- bare C54-TiSi2(001), intact adsorbed Si(OEt)4, coverage 0.64 per nm²: r2SCAN on r2SCAN+rVV10 geometries (remark: the thin slab distorts; the surface is metastable, as it has a lower form) Φ (with adsorbate) 3.45 eV
- the gas-phase protolysis SnHCl + H2 → SnH2 + HCl: CCSD(T)//ωB97X-D3(BJ) heat of reaction ΔH at 298 K 122.2 kJ mol⁻¹
- H-covered Si(111), reaction GeH3(g) + H* → GeH4(g) (abstraction by a radical) at a surface Si atom, 1.15 nm² cell: transition-state theory on HSE06-D3(BJ)//r2SCAN+rVV10 with a ωB97M-V cluster correction (remark: r2SCAN+rVV10 missed its lab check on barriers; a barrierless path may exist) log rate (base 10, s⁻¹ per free site) with the gas at 1 Torr as the initial state, at 400 °C 4.1, log rate (base 10, s⁻¹ per free site) with the gas at 1 Torr as the initial state, at 600 °C 4.1, log rate (base 10, s⁻¹ per free site) with the gas at 1 Torr as the initial state, at 800 °C 4.2, log rate (base 10, s⁻¹ per free site) with the gas at 1 Torr as the initial state, at 1000 °C 4.2, log10(k/s⁻¹) from the adsorbed state at 400 °C 12.0, log10(k/s⁻¹) from the adsorbed state at 600 °C 12.2
- diamond (C), oxygen at a substitutional site, charge -2, Cs but nearly C2v symmetry, atom: the defect's O, with 2 C as neighbours: r2SCAN highest local vibrational mode (LVM) frequency with only this atom allowed to move 959 cm^-1, Einstein wavenumber along the intermediate principal axis (all other atoms fixed) 709 cm^-1, Einstein-oscillator wavenumber ν̃_E for one atom vibrating along its axis of smallest force constant in an otherwise rigid lattice 427 cm^-1
- bare GaN(10-10), reaction Al(CH3)3(g) → Al(CH3)2* + CH3* (dissociative adsorption; Al(CH3)2 goes to the N atom and CH3 to the Ga atom) at two top atoms that face each other across a trough (bare Ga and bare N), slab model with a 1.32 nm² lateral cell: r2SCAN+rVV10 TS distance between the Al and N atoms that become bonded 1.97 Å, TS distance between the C and Ga atoms that become bonded 2.30 Å, R(Al-C) in the transition-state geometry, bond broken 2.10 Å, lower bound on ν_imag at the transition state 266 cm^-1
- clean In0.5Ga0.5As(110) surface, C atom (in C2H6Ga; bonded to 3 H and Ga; one of 2 alike) of reacted GaMe3 (split into C2H6Ga (on As) and CH3 (on Ga)), at a coverage of 0.69/nm²: HSE06 ΔSCF on r2SCAN+rVV10 geometries (remark: not checked against measurements; the alloy is an ordered stand-in; other products may be lower) C 1s core-level shift relative to C bonded to 3 H and Ga in gas-phase GaMe3 -0.89 eV
- (101)-oriented α-cristobalite SiO2 with a single-silanol surface concentration of 4.9 × 10¹⁴ cm⁻², O atom (in C4H10AlO3; bonded to H and O; donating an H bond to O) of the adsorbed product of the step O-AlEt2* + O3 → O-AlEt(CH2CH2-OOOH)* (earlier: AlEt3 monomer binds at O-H and loses Et as C2H6), at a coverage of 0.61/nm²: r2SCAN ΔSCF on r2SCAN+rVV10 geometries (remark: its lab check passed, but had no case like this; the product may have lower forms; less sure, as electrons probably drifted into a level that the hole pulls down) BE(O 1s) relative to E_vac of the surface prior to adsorption (single-line experimental calibration) 538.94 eV, ΔBE(O 1s) vs. the substrate peak 0.97 eV, final-state (screening) contribution to the O 1s binding energy shift from the substrate line -0.28 eV
- rock-salt MgO, palladium replacing magnesium, charge state 0, 2 unpaired spins, defect concentration 1e20 cm⁻³: r2SCAN + T-matrix and Boltzmann transport (remark: this method missed its lab check; leaves out scattering by the defect's spin or reorientation) average phonon-defect scattering rate at 2 THz due to the mass difference only 1.6 ns⁻¹, average phonon-defect scattering rate at 3 THz due to the mass difference only 17 ns⁻¹, average phonon-defect scattering rate at 4 THz due to the mass difference only 220 ns⁻¹, average phonon-defect scattering rate at 6 THz due to the mass difference only 82 ns⁻¹, average phonon-defect scattering rate at 8 THz due to the mass difference only 30 ns⁻¹, average phonon-defect scattering rate at 12 THz due to the mass difference only 21 ns⁻¹
- bare Mo(110) slab, O atom (bonded to C and Hf) of intact adsorbed Hf(OiPr)4, at a coverage of 0.65/nm²: RPBE ΔSCF on r2SCAN+rVV10 geometries (remark: its lab check passed, but had no case like this; a charge-transfer final state, so the main line may lie higher) O 1s core-level binding energy (CLBE, Fermi-level reference, aligned to one measured peak) 531.33 eV
- polar orthorhombic ZrO2 (space group Pca2₁), (011) thin film, +3% biaxial misfit strain, collective polarization reversal with the roles of the polar and spacer layers interchanged: r2SCAN+rVV10 (remark: this method missed its lab check; real films switch at far lower fields) theoretical intrinsic coercivity from the steepest slope of the polarization-reversal path, forward 7.7 MV/cm, Ec (intrinsic, max. path slope, backward) 7.7 MV/cm
- AlCl2I* → AlClI* + Cl* on the Al-terminated Ni2Al3(10-11) surface: harmonic transition-state theory on optB88-vdW//rev-vdW-DF2 (remark: the same calculation in rev-vdW-DF2 missed its lab check on barriers) log10 k_fwd (s⁻¹) at 200 °C 9.1, log10 k_fwd (s⁻¹) at 300 °C 9.8, log10 k_fwd (s⁻¹) at 400 °C 10.3, log10(k_rev/s⁻¹) at 300 °C, per site at unit coverages 9.7, log10 of the reactive sticking probability at 300 °C 0.0
- zinc-blende GaAs (F-43m, No. 216), rhodium at an interstitial site, N↑ − N↓ equivalent to 1 μB at q = 0 and 0 μB at q = -1: HISS (remark: one vibration describes it poorly; such barriers missed their lab check, and real ones can be far lower) classical barrier to electron trapping by the defect in charge state 0, from configuration-coordinate curves 0.04 eV, electron capture barrier from Marcus theory (initial charge state 0) 0.01 eV
- sapphire (Al2O3), fluorine replacing oxygen adjacent to hafnium replacing aluminum, charge -1, spin 1/2, about C1 symmetry, nucleus: Al with 5 O at 1.81 to 2.05 Å, 2.68 Å from the atom with the most spin: PBEsol on HSE06 geometries aluminum-27 nuclear quadrupole coupling eQV_zz/h -9.82 MHz, N↑ − N↓ in the atom's Voronoi cell 0.123 electrons
- bare Al(111) slab, Mo atom (bonded to 5 Cl, and to Al of the surface) of intact adsorbed MoCl5, at a coverage of 0.91/nm²: RPBE ΔSCF on r2SCAN+rVV10 geometries (remark: not checked against measurements; may be in another magnetic state; less sure for a transition metal in a compound) Mo 3d5/2 core-level shift vs. Mo bonded to 6 C in gaseous molybdenum hexacarbonyl (adsorbate-free surface work function added) -3.10 eV
- amorphous multicomponent oxide with In, Ga and Zn cations in a mole ratio of 5:1:3, O atom (bonded to 2 In and 1 Zn; to 2 In and 2 Zn without the defect; 2.89 Å from the defect) at an O vacancy holding two H (charge 0; as two H on metals; the missing O was bonded to 2 In and 2 Zn; nearest metals In at 2.1 Å, Zn at 2.3 Å, In at 2.4 Å, Zn at 2.6 Å and Zn at 3.7 Å): r2SCAN (remark: not checked against measurements; a learned potential made the glass; with the core hole its sign may differ) initial-state O 1s core-level shift (CLS) from the mean O binding energy in the defect-free film -0.27 eV, initial-state contribution to the O 1s binding energy shift, referenced to the same atom with no defect present -0.20 eV
- the reaction Rh(CH2CHCH2)(CO)2* → Rh(CO)2* + CH2CHCH2* on Si-terminated MnP-type RhSi(011) (axes b < a < c) precovered with 7.6 Cl per nm², 1.58 nm² cell: harmonic transition-state theory on RPBE//rev-vdW-DF2 (remark: the barrier may be too high, as the path starts above the reactants' lowest state; the layer rearranges into a higher form than its reference, and a lower one may exist; may be too fast, as any rise to the separated fragments isn't counted) decadic logarithm of the reactive sticking coefficient at 300 °C in the absence of blocking by the layer -28.7
- monoclinic HfO2 (P21/c, No. 14), zirconium replacing hafnium adjacent to copper at an interstitial site, charge 0, spin 1/2, about C1 symmetry, nucleus: O with 3 Hf at 2.12 to 2.22 Å and 1 Zr at 2.32 Å, 2.32 Å from the atom with the most spin: PBEsol on HSE06 geometries (remark: this charge is never the stable one) isotropic hyperfine interaction with the oxygen-17 nucleus -6.55 MHz, anisotropic ¹⁷O hyperfine coupling constant b (A∥ = a + 2b) -6.42 MHz, quadrupolar coupling constant χ of oxygen-17 -0.43 MHz, N↑ − N↓ in the atom's Voronoi cell 0.056 electrons
- adsorbed W monomer on Ti(0001) stretched biaxially by 1.5%: r2SCAN+rVV10 (remark: this method missed its lab check on metal adatoms; functionals disagree on its spin) adatom adsorption energy E_ads (gas-phase atom as zero, negative if bound) -5.421 eV
- NiSi (nickel silicide) (Pnma, No. 62), lanthanum replacing nickel, chemical-potential range limited by precipitation of the pure elements or by vacancies forming spontaneously, without other compounds as competing phases: optB86b-vdW on r2SCAN geometries (remark: not checked against measurements) La impurity formation energy in the Ni-rich limit, referenced to bulk La 4.55 eV, La impurity formation energy in the Si-rich limit, referenced to bulk La 3.57 eV
- reaction Ru(EtCp)(dmpd)(g) + 29/3 O3(g) → Ru(s) + 14 CO2(g) + 9 H2(g) + H2O(g), dmpd: 2,4-dimethylpentadienyl: r2SCAN+rVV10//rev-vdW-DF2 (remark: this method missed its lab check, putting depositions too far uphill) ΔE_elec of reaction -72.73 eV, reaction Gibbs energy at 200 °C with all gaseous species at partial pressures of 1 bar -82.03 eV, reaction Gibbs energy at 300 °C with all gaseous species at partial pressures of 1 bar -83.71 eV, reaction Gibbs energy at 400 °C with all gaseous species at partial pressures of 1 bar -85.41 eV
- solid Tl(C12H28NP2S2) (C12H28NP2S2 has SMILES CC(C)P(=S)(N=P([S-])(C(C)C)C(C)C)C(C)C), molecular solid, space group: P-1, formula units per primitive cell: 2: rev-vdW-DF2 density 1.931 g/cm³
- zinc-blende ZnTe, silicon replacing zinc: HSE06 off-center distance of the Si dopant, charge state -2 1.16 Å
- monolayer α-In2Se3-type AlInTe3 whose planes run Te, Al, Te, In, Te from the bottom, the polar form is the one with its fourfold metal below, in a form with sixfold metals and the middle anion off-centre, on its own relaxed lattice: r2SCAN+rVV10 (remark: not checked against measurements) relative energy with respect to the polar structure 100.65 meV per 5-atom cell
- zinc-blende ZnSe, nitrogen replacing selenium adjacent to a zinc vacancy, charge -2, C3v symmetry, local vibrational mode: the highest of 2, 2-fold degenerate: PBEsol at r2SCAN's lattice harmonic frequency calculated in the 64-atom host supercell with one k-point 566 cm^-1